Simulation summary

HSE06 on r²SCAN geometries gives a Zn atom (bonded to 4 O; 3.31 Å from the defect) at an O vacancy (charge +2; the missing O was bonded to 1 In and 2 Zn; nearest metals In at 2.1 Å, Zn at 2.3 Å, Zn at 2.4 Å, Zn at 3.1 Å and Zn at 3.1 Å) in amorphous In-Zn-O with In:Zn = 1:5 (remark: such values missed their lab check; a learned potential made the glass) a quadrupole coupling C_Q of ⁶⁷Zn of 31.3 MHz.

LAK on r²SCAN geometries gives a Zn atom (bonded to 5 O at 1.99 to 2.17 Å) in amorphous oxide with a metal composition of In:Ga:Zn = 1:4:1 (quenched sample no. 7, free of defects) (remark: such values missed their lab check; a learned potential made the glass; the sign means little, as η is near 1) a quadrupole coupling C_Q of ⁶⁷Zn of -9.1 MHz.

LAK on r²SCAN geometries predicts that a Zn atom (bonded to 4 O; 4.00 Å from the defect) at interstitial H (charge -1; as H on metal; nearest metals Zn at 1.6 Å, Zn at 1.7 Å, Zn at 2.7 Å, Zn at 2.9 Å and Zn at 3.0 Å) in amorphous Ga-Zn oxide (Ga:Zn = 1:5) (remark: such values missed their lab check; a learned potential made the glass; usually not the lowest form at this charge; includes a lasting rearrangement of the glass) has a quadrupole coupling C_Q of ⁶⁷Zn of -25.0 MHz.

r2SCAN meta-GGA predicts that a Zn atom (bonded to 3 O; to 4 O without the defect; 3.84 Å from the defect) at an O vacancy (charge 0; the missing O was bonded to 1 In and 2 Ga; nearest metals Ga at 1.6 Å, Ga at 1.6 Å, In at 2.9 Å, Ga at 3.1 Å and Zn at 3.1 Å) in amorphous oxide with a metal composition of In:Ga:Zn = 1:2:1 (remark: such values missed their lab check; a learned potential made the glass) has a quadrupole coupling C_Q of ⁶⁷Zn of 50.7 MHz and a field-gradient asymmetry η of 0.36.

HSE06 on r²SCAN geometries gives a Zn atom (bonded to 4 O; 3.45 Å from the defect) at an O vacancy holding one H (charge -1; as H on metal; the missing O was bonded to 3 In and 1 Zn; nearest metals Zn at 2.1 Å, In at 2.3 Å, In at 2.5 Å, In at 2.5 Å and In at 2.8 Å) in InGaZnO4 (amorphous, low density, 5.53 g/cm³) (remark: such values missed their lab check; a learned potential made the glass; it may ionize in a larger cell; metals trap two of the electrons, and in HSE06 such forms are almost never as stable as charge +1) a quadrupole coupling C_Q of ⁶⁷Zn of 28.1 MHz.

r2SCAN meta-GGA gives a Zn atom (bonded to 4 O; 2.28 Å from the defect) at interstitial H (charge -1; as a hydroxyl; nearest metals Zn at 2.3 Å, Zn at 2.3 Å, Zn at 2.6 Å, Zn at 2.7 Å and In at 2.8 Å) in amorphous oxide with a metal composition of In:Ga:Zn = 1:3:6 (remark: such values missed their lab check; a learned potential made the glass; metals trap two of the electrons, and in HSE06 such forms are almost never as stable as charge +1) a quadrupole coupling C_Q of ⁶⁷Zn of 23.7 MHz and a field-gradient asymmetry η of 0.61.

r²SCAN with semicore states gives a Zn atom (bonded to 4 O at 1.93 to 2.08 Å) in amorphous In-Zn-O with In:Zn = 1:3 (quenched sample no. 5, free of defects) (remark: such values missed their lab check; a learned potential made the glass) a quadrupole coupling C_Q of ⁶⁷Zn of 34.3 MHz.

HSE06 on r²SCAN geometries gives a Zn atom (bonded to 5 O; 3.70 Å from the defect) at interstitial H (charge +1; as a hydroxyl; nearest metals Ga at 2.4 Å, In at 2.5 Å, Zn at 2.6 Å, Zn at 2.7 Å and In at 3.2 Å) in amorphous oxide with a metal composition of In:Ga:Zn = 2:1:3 (remark: such values missed their lab check; a learned potential made the glass; includes a lasting rearrangement of the glass) a quadrupole coupling C_Q of ⁶⁷Zn of 17.1 MHz.

r2SCAN meta-GGA predicts that a Zn atom (bonded to 3 O and 1 H; to 4 O without the defect; 1.70 Å from the defect) at interstitial H (charge -1; as H on metal; nearest metals Zn at 1.7 Å, Zn at 1.7 Å, Zn at 2.6 Å, Ga at 2.7 Å and Zn at 2.7 Å) in amorphous Ga-Zn-O with Ga:Zn = 1:2 (remark: such values missed their lab check; a learned potential made the glass; usually not the lowest form at this charge) has a quadrupole coupling C_Q of ⁶⁷Zn of 18.8 MHz and a field-gradient asymmetry η of 0.62.

LAK on r²SCAN geometries gives a Zn atom (bonded to 4 O at 1.94 to 1.99 Å) (the lower in coupling of 2 such) in amorphous oxide with a metal composition of In:Ga:Zn = 5:1:6 (quenched sample no. 7, free of defects) (remark: such values missed their lab check; a learned potential made the glass) a quadrupole coupling C_Q of ⁶⁷Zn of 13.5 MHz.

HSE06 on r²SCAN geometries predicts that a Zn atom (bonded to 4 O; 3.04 Å from the defect) at interstitial H (charge +1; as a hydroxyl; nearest metals Ga at 2.4 Å, Ga at 2.5 Å, Ga at 2.5 Å, Zn at 3.0 Å and Ga at 3.1 Å) in amorphous Ga-Zn-O with Ga:Zn = 5:1 (remark: such values missed their lab check; a learned potential made the glass) has a quadrupole coupling C_Q of ⁶⁷Zn of 16.4 MHz.

r2SCAN meta-GGA gives a Zn atom (bonded to 5 O; 3.60 Å from the defect) at an O vacancy holding one H (charge +1; as H on metal; the missing O was bonded to 1 In and 2 Ga; nearest metals Ga at 1.6 Å, In at 2.5 Å, Ga at 2.8 Å, Ga at 2.8 Å and In at 3.2 Å) in amorphous oxide with a metal composition of In:Ga:Zn = 2:3:1 (remark: such values missed their lab check; a learned potential made the glass; includes a lasting rearrangement of the glass) a quadrupole coupling C_Q of ⁶⁷Zn of -22.3 MHz and a field-gradient asymmetry η of 0.66.

LAK on r²SCAN geometries predicts that a Zn atom (bonded to 4 O; 3.70 Å from the defect) at an O vacancy holding two H (charge +2; as one H on metal and a hydroxyl; the missing O was bonded to 2 Ga and 1 Zn; nearest metals Ga at 1.5 Å, Zn at 2.4 Å, Ga at 2.5 Å, Zn at 3.1 Å and Zn at 3.3 Å) in amorphous Ga-Zn-O with Ga:Zn = 1:1 (remark: such values missed their lab check; a learned potential made the glass; the sign means little, as η is near 1) has a quadrupole coupling C_Q of ⁶⁷Zn of 19.8 MHz.

r²SCAN with semicore states gives a Zn atom (bonded to 4 O at 1.88 to 2.05 Å) in amorphous In-Ga-Zn oxide (In:Ga:Zn = 3:1:1) (defect-free, quenched sample 7) (remark: such values missed their lab check; a learned potential made the glass) a quadrupole coupling C_Q of ⁶⁷Zn of 33.4 MHz.

HSE06 on r²SCAN geometries gives a Zn atom (bonded to 4 O; 3.29 Å from the defect) at interstitial H (charge -1; as a hydroxyl; nearest metals Zn at 2.4 Å, Zn at 2.5 Å, Zn at 2.6 Å, Zn at 2.7 Å and In at 2.8 Å) in amorphous In-Ga-Zn oxide (In:Ga:Zn = 1:1:2) (remark: such values missed their lab check; a learned potential made the glass; it may ionize in a larger cell; metals trap two of the electrons, and in HSE06 such forms are almost never as stable as charge +1) a quadrupole coupling C_Q of ⁶⁷Zn of -21.4 MHz.

LAK on r²SCAN geometries gives a Zn atom (bonded to 3 O at 1.91 to 1.96 Å) in amorphous Ga-Zn oxide (Ga:Zn = 2:1) (defect-free, quenched sample 4) (remark: such values missed their lab check; a learned potential made the glass) a quadrupole coupling C_Q of ⁶⁷Zn of 44.4 MHz.

LAK on r²SCAN geometries gives a Zn atom (bonded to 4 O; 3.36 Å from the defect) at an O vacancy (charge 0; the missing O was bonded to 2 In and 1 Zn; nearest metals In at 1.6 Å, Zn at 1.6 Å, In at 2.1 Å, Zn at 2.9 Å and Zn at 3.2 Å) in amorphous In-Zn-O with In:Zn = 1:2 (remark: such values missed their lab check; a learned potential made the glass) a quadrupole coupling C_Q of ⁶⁷Zn of 20.7 MHz.

r2SCAN meta-GGA predicts that a Zn atom (bonded to 4 O; 3.19 Å from the defect) at an O vacancy with one H 4.4 Å away (charge -1; as H on metal; the missing O was bonded to 2 In and 2 Zn; the metals nearest to the vacant site are In at 1.8 Å, In at 2.0 Å, Zn at 2.2 Å, Zn at 3.2 Å and In at 3.5 Å) in amorphous In-Zn-O with In:Zn = 2:1 (remark: such values missed their lab check; a learned potential made the glass; the structure isn't a minimum in HSE06; it may ionize in a larger cell; metals trap two of the electrons, and in HSE06 such forms are almost never as stable as charge +1) has a quadrupole coupling C_Q of ⁶⁷Zn of 8.3 MHz and a field-gradient asymmetry η of 0.35.

r2SCAN meta-GGA predicts that a Zn atom (neighbours O at 1.87, 1.88 and 1.96 Å; nearest metal Zn at 2.86 Å; 2.35 Å from the defect) at an O vacancy (charge +2; the missing O was bonded to 1 Ga and 2 Zn; nearest metals Zn at 2.1 Å, Zn at 2.3 Å, Ga at 2.9 Å, Zn at 3.1 Å and Zn at 3.2 Å) in amorphous oxide with a metal composition of In:Ga:Zn = 1:1:4 (remark: such values missed their lab check; a learned potential made the glass) has a quadrupole coupling C_Q of ⁶⁷Zn of 49.9 MHz and a field-gradient asymmetry η of 0.38.

LAK on r²SCAN geometries predicts that a Zn atom (bonded to 5 O; to 4 O without the defect; 2.87 Å from the defect) at an O vacancy with one H 3.8 Å away (charge -1; as H on metal; the missing O was bonded to 1 Ga and 2 Zn; the metals nearest to the vacant site are In at 1.6 Å, In at 1.8 Å, Zn at 1.9 Å, Zn at 3.5 Å and In at 3.6 Å) in amorphous oxide with a metal composition of In:Ga:Zn = 5:1:3 (remark: such values missed their lab check; a learned potential made the glass; it may ionize in a larger cell; metals trap two of the electrons, and in HSE06 such forms are almost never as stable as charge +1) has a quadrupole coupling C_Q of ⁶⁷Zn of 17.8 MHz.

LAK on r²SCAN geometries predicts that a Zn atom (bonded to 3 O; to 4 O without the defect; 1.97 Å from the defect) at an O vacancy with one H 2.3 Å away (charge -1; as H on metal; the missing O was bonded to 1 In and 3 Zn; the metals nearest to the vacant site are In at 1.9 Å, Zn at 2.0 Å, Zn at 2.2 Å, Zn at 2.2 Å and In at 3.0 Å) in amorphous In-Zn-O with In:Zn = 1:1 (remark: such values missed their lab check; a learned potential made the glass; it may ionize in a larger cell; metals trap two of the electrons, and in HSE06 such forms are almost never as stable as charge +1) has a quadrupole coupling C_Q of ⁶⁷Zn of -13.1 MHz.

HSE06 on r²SCAN geometries gives a Zn atom (bonded to 4 O; 3.90 Å from the defect) at an O vacancy holding one H (charge -1; as H on metal; the missing O was bonded to 1 In, 1 Ga and 1 Zn; nearest metals Zn at 1.9 Å, Ga at 1.9 Å, In at 2.2 Å, Ga at 3.2 Å and In at 3.7 Å) in amorphous oxide with a metal composition of In:Ga:Zn = 3:2:1 (remark: such values missed their lab check; a learned potential made the glass; metals trap two of the electrons, and in HSE06 such forms are almost never as stable as charge +1) a quadrupole coupling C_Q of ⁶⁷Zn of 20.3 MHz.

r2SCAN meta-GGA predicts that a Zn atom (bonded to 4 O; 2.39 Å from the defect) at interstitial H (charge +1; as a hydroxyl; nearest metals Zn at 2.4 Å, Zn at 2.4 Å, In at 2.5 Å, In at 2.6 Å and Ga at 2.7 Å) in amorphous oxide with a metal composition of In:Ga:Zn = 2:1:2 (remark: such values missed their lab check; a learned potential made the glass) has a quadrupole coupling C_Q of ⁶⁷Zn of -16.9 MHz and a field-gradient asymmetry η of 0.35.

HSE06 on r²SCAN geometries gives a Zn atom (bonded to 4 O and 1 H; to 5 O without the defect; 1.85 Å from the defect) at an O vacancy with one H 3.9 Å away (charge -1; as H on metal; the missing O was bonded to 1 Ga and 3 Zn; the metals nearest to the vacant site are Ga at 1.6 Å, Zn at 1.6 Å, Ga at 2.0 Å, Ga at 3.2 Å and Ga at 3.3 Å) in amorphous oxide with a metal composition of In:Ga:Zn = 1:3:2 (remark: such values missed their lab check; a learned potential made the glass; it may ionize in a larger cell; metals trap two of the electrons, and in HSE06 such forms are almost never as stable as charge +1) a quadrupole coupling C_Q of ⁶⁷Zn of -27.9 MHz.